DFT results

| crystal | symmetry | functional | remark | mixing enthalpy with respect to Cmmm ZrTi2O and Cmmm ZrV2O [meV per atom] |
|---|---|---|---|---|
| Zr2TiV3O2 | Imm2 | r2SCAN meta-GGA | doubtful: the cell and its end members may not have kept one structure | 11.56 |